PBEsol+SOC run on Sn2Sc4CN [#164] finished: plasma energy (a) = 5.1 eV, plasma energy (c) = 1.3 eV
r2SCAN run on NiLuSi2 [#63] finished: plasma energy = 4.9 eV, root mean square Fermi speed = 0.68 ×10⁶ m/s, states of both spins at Fermi level = 0.32 per eV per atom, electron phonon coupling lambda = 0.39, transport electron phonon coupling = 0.39, phonon energy below which half of the transport coupling lies = 19 meV
PBEsol+SOC run on Zr6RuTe2 [P-62m] finished: plasma energy = 3.4 eV, root mean square Fermi speed = 0.35 ×10⁶ m/s, states of both spins at Fermi level = 0.76 per eV per atom, electron phonon coupling lambda = 0.57, transport electron phonon coupling = 0.62, phonon energy below which half of the transport coupling lies = 14 meV
PBEsol+SOC run on Hf3B4 [Immm] finished: plasma energy = 4.3 eV, root mean square Fermi speed = 0.49 ×10⁶ m/s, states of both spins at Fermi level = 0.34 per eV per atom, electron phonon coupling lambda = 0.26, transport electron phonon coupling = 0.32, phonon energy below which half of the transport coupling lies = 21 meV
PBEsol+SOC run on TiOsP [P-62m] finished: plasma energy = 2.7 eV, root mean square Fermi speed = 0.22 ×10⁶ m/s, states of both spins at Fermi level = 0.79 per eV per atom, electron phonon coupling lambda = 1.21, transport electron phonon coupling = 1.21, phonon energy below which half of the transport coupling lies = 10 meV
r2SCAN run on V3Ti2C4 [#12] finished: plasma energy = 3.0 eV, root mean square Fermi speed = 0.29 ×10⁶ m/s, coupling weighted logarithmic mean phonon energy = 37 meV, coupling weighted root mean square phonon energy = 49 meV, lambda times mean square phonon energy = 970 meV², phonon energy below which half of lambda lies = 34 meV
r2SCAN run on MgNb3Ru4 [I4/mmm] finished: plasma energy = 3.4 eV, root mean square Fermi speed = 0.41 ×10⁶ m/s, coupling weighted logarithmic mean phonon energy = 16 meV, coupling weighted root mean square phonon energy = 18 meV, lambda times mean square phonon energy = 210 meV², phonon energy below which half of lambda lies = 16 meV
r2SCAN run on Pd5Sc4Y [#123] finished: plasma energy = 5.3 eV, root mean square Fermi speed = 0.62 ×10⁶ m/s, coupling weighted logarithmic mean phonon energy = 11 meV, coupling weighted root mean square phonon energy = 15 meV, lambda times mean square phonon energy = 68 meV², phonon energy below which half of lambda lies = 9.7 meV